{"compound": "TaNbB₃ (tantalum niobium boride)", "space_group": "Cmcm, no. 63", "method": "r²SCAN", "imaginary dielectric function ε_2 (interband only) at 0.5 eV": 86, "imaginary dielectric function ε_2 (interband only) at 0.75 eV": 59, "imaginary dielectric function ε_2 (interband only) at 1 eV": 46, "imaginary dielectric function ε_2 (interband only) at 1.25 eV": 28, "imaginary dielectric function ε_2 (interband only) at 1.5 eV": 22, "imaginary dielectric function ε_2 (interband only) at 2 eV": 18}
{"compound": "Y₂MnCuC (yttrium manganese copper carbide)", "space_group": "P4/mmm, no. 123", "method": "r²SCAN", "imaginary dielectric function ε_2 (interband only) at 0.5 eV": 44, "imaginary dielectric function ε_2 (interband only) at 0.75 eV": 30, "imaginary dielectric function ε_2 (interband only) at 1 eV": 23, "imaginary dielectric function ε_2 (interband only) at 1.25 eV": 19, "imaginary dielectric function ε_2 (interband only) at 1.5 eV": 12, "imaginary dielectric function ε_2 (interband only) at 2 eV": 11}
{"compound": "intermetallic ZrVMn₄", "space_group": "R3m, no. 160", "method": "r²SCAN", "imaginary dielectric function ε_2 (interband only) at 0.5 eV": 55, "imaginary dielectric function ε_2 (interband only) at 0.75 eV": 33, "imaginary dielectric function ε_2 (interband only) at 1 eV": 31, "imaginary dielectric function ε_2 (interband only) at 1.25 eV": 28, "imaginary dielectric function ε_2 (interband only) at 1.5 eV": 26, "imaginary dielectric function ε_2 (interband only) at 2 eV": 28}
{"compound": "Mg₂InSb₂ (magnesium indium antimonide)", "space_group": "P-3m1, no. 164", "method": "r2SCAN+rVV10", "imaginary dielectric function ε_2 (interband only) at 3 eV": 22, "imaginary dielectric function ε_2 (interband only) at 5 eV": 7.8}
{"compound": "intermetallic V₂Co₃Ni₃", "space_group": "Pmmm, no. 47", "method": "r²SCAN", "imaginary dielectric function ε_2 (interband only) at 3 eV": 24, "imaginary dielectric function ε_2 (interband only) at 5 eV": 6.3}
{"compound": "YScRu", "space_group": "P-62m", "method": "r²SCAN", "imaginary dielectric function ε_2 (interband only) at 3 eV": 18, "imaginary dielectric function ε_2 (interband only) at 5 eV": 5.6}
{"compound": "YCu₂GaGe (yttrium copper gallium germanide)", "space_group": "P4/nmm, no. 129", "method": "r²SCAN", "imaginary dielectric function ε_2 (interband only) at 0.5 eV": 58, "imaginary dielectric function ε_2 (interband only) at 0.75 eV": 33, "imaginary dielectric function ε_2 (interband only) at 1 eV": 25, "imaginary dielectric function ε_2 (interband only) at 1.25 eV": 18, "imaginary dielectric function ε_2 (interband only) at 1.5 eV": 12, "imaginary dielectric function ε_2 (interband only) at 2 eV": 13}
{"compound": "intermetallic Cu₆Zn₅Ga", "space_group": "Cmmm, no. 65", "method": "r²SCAN", "imaginary dielectric function ε_2 (interband only) at 3 eV": 14, "imaginary dielectric function ε_2 (interband only) at 5 eV": 5.4}
{"compound": "Pd₅Te₇ (palladium telluride)", "space_group": "C2/m, no. 12", "method": "r²SCAN", "imaginary dielectric function ε_2 (interband only) at 0.5 eV": 93, "imaginary dielectric function ε_2 (interband only) at 0.75 eV": 70, "imaginary dielectric function ε_2 (interband only) at 1 eV": 54, "imaginary dielectric function ε_2 (interband only) at 1.25 eV": 43, "imaginary dielectric function ε_2 (interband only) at 1.5 eV": 35, "imaginary dielectric function ε_2 (interband only) at 2 eV": 18}
{"compound": "In₇Te (indium telluride)", "space_group": "Fm-3m, no. 225", "method": "r²SCAN", "imaginary dielectric function ε_2 (interband only) at 0.5 eV": 140, "imaginary dielectric function ε_2 (interband only) at 0.75 eV": 113, "imaginary dielectric function ε_2 (interband only) at 1 eV": 65, "imaginary dielectric function ε_2 (interband only) at 1.25 eV": 45, "imaginary dielectric function ε_2 (interband only) at 1.5 eV": 39, "imaginary dielectric function ε_2 (interband only) at 2 eV": 29}
{"compound": "Pd5Al2Si", "space_group": "Pbam", "method": "r²SCAN", "imaginary dielectric function ε_2 (interband only) at 3 eV": 8.6, "imaginary dielectric function ε_2 (interband only) at 5 eV": 6.4}
{"compound": "YbNi₂P₂ (ytterbium nickel phosphide)", "space_group": "I4/mmm, no. 139", "method": "r²SCAN", "imaginary dielectric function ε_2 (interband only) at 0.5 eV": 38, "imaginary dielectric function ε_2 (interband only) at 0.75 eV": 39, "imaginary dielectric function ε_2 (interband only) at 1 eV": 25, "imaginary dielectric function ε_2 (interband only) at 1.25 eV": 17, "imaginary dielectric function ε_2 (interband only) at 1.5 eV": 14, "imaginary dielectric function ε_2 (interband only) at 2 eV": 14}
{"compound": "Sr₃InO (strontium indium oxide)", "space_group": "C2/c, no. 15", "method": "r2SCAN+rVV10", "imaginary dielectric function ε_2 (interband only) at 3 eV": 4.9, "imaginary dielectric function ε_2 (interband only) at 5 eV": 3.4}
{"compound": "intermetallic HfPdAgAl", "space_group": "F-43m, no. 216", "method": "r²SCAN", "imaginary dielectric function ε_2 (interband only) at 0.5 eV": 14, "imaginary dielectric function ε_2 (interband only) at 0.75 eV": 22, "imaginary dielectric function ε_2 (interband only) at 1 eV": 30, "imaginary dielectric function ε_2 (interband only) at 1.25 eV": 30, "imaginary dielectric function ε_2 (interband only) at 1.5 eV": 25, "imaginary dielectric function ε_2 (interband only) at 2 eV": 12}
{"compound": "AuLa₄Se₂S", "space_group": "P2/m, no. 10", "method": "r2SCAN+rVV10", "imaginary dielectric function ε_2 (interband only) at 3 eV": 3.9, "imaginary dielectric function ε_2 (interband only) at 5 eV": 6.3}
{"compound": "intermetallic Y₂Au₄ZnIn", "space_group": "P4/mmm, no. 123", "method": "r²SCAN", "imaginary dielectric function ε_2 (interband only) at 3 eV": 5.7, "imaginary dielectric function ε_2 (interband only) at 5 eV": 6.9}
{"compound": "Ca₂CuAu₃Ge₄ (calcium copper gold germanide)", "space_group": "P-4m2, no. 115", "method": "r²SCAN", "imaginary dielectric function ε_2 (interband only) at 3 eV": 12, "imaginary dielectric function ε_2 (interband only) at 5 eV": 6.4}
{"compound": "intermetallic HfNi₃Ga₂", "space_group": "P6₃/mmc, no. 194", "method": "r²SCAN", "imaginary dielectric function ε_2 (interband only) at 3 eV": 12, "imaginary dielectric function ε_2 (interband only) at 5 eV": 8.1}
{"compound": "Rb₂YOsO₆ (rubidium yttrium osmium oxide)", "space_group": "Fm-3m, no. 225", "method": "r²SCAN", "imaginary dielectric function ε_2 (interband only) at 0.5 eV": 17, "imaginary dielectric function ε_2 (interband only) at 0.75 eV": 2.1, "imaginary dielectric function ε_2 (interband only) at 1 eV": 0.21, "imaginary dielectric function ε_2 (interband only) at 1.25 eV": 0.02, "imaginary dielectric function ε_2 (interband only) at 1.5 eV": 0.01, "imaginary dielectric function ε_2 (interband only) at 2 eV": 0.36}
{"compound": "La3GeN", "space_group": "P4/mbm", "method": "r2SCAN+rVV10", "imaginary dielectric function ε_2 (interband only) at 3 eV": 13, "imaginary dielectric function ε_2 (interband only) at 5 eV": 7.0}
{"compound": "intermetallic MoNiIr", "space_group": "Imm2, no. 44", "method": "r²SCAN", "imaginary dielectric function ε_2 (interband only) at 0.5 eV": 47, "imaginary dielectric function ε_2 (interband only) at 0.75 eV": 57, "imaginary dielectric function ε_2 (interband only) at 1 eV": 53, "imaginary dielectric function ε_2 (interband only) at 1.25 eV": 41, "imaginary dielectric function ε_2 (interband only) at 1.5 eV": 47, "imaginary dielectric function ε_2 (interband only) at 2 eV": 38}
{"compound": "intermetallic RhPdSn₆", "space_group": "C2/m, no. 12", "method": "r²SCAN", "imaginary dielectric function ε_2 (interband only) at 3 eV": 13, "imaginary dielectric function ε_2 (interband only) at 5 eV": 6.6}
{"compound": "Pd₆Sb₂As", "space_group": "P-62m, no. 189", "method": "r²SCAN", "imaginary dielectric function ε_2 (interband only) at 0.5 eV": 51, "imaginary dielectric function ε_2 (interband only) at 0.75 eV": 29, "imaginary dielectric function ε_2 (interband only) at 1 eV": 23, "imaginary dielectric function ε_2 (interband only) at 1.25 eV": 19, "imaginary dielectric function ε_2 (interband only) at 1.5 eV": 20, "imaginary dielectric function ε_2 (interband only) at 2 eV": 18}
{"compound": "HoMnGe (holmium manganese germanide)", "space_group": "Pnma, no. 62", "method": "r²SCAN", "imaginary dielectric function ε_2 (interband only) at 0.5 eV": 34, "imaginary dielectric function ε_2 (interband only) at 0.75 eV": 26, "imaginary dielectric function ε_2 (interband only) at 1 eV": 22, "imaginary dielectric function ε_2 (interband only) at 1.25 eV": 22, "imaginary dielectric function ε_2 (interband only) at 1.5 eV": 20, "imaginary dielectric function ε_2 (interband only) at 2 eV": 14}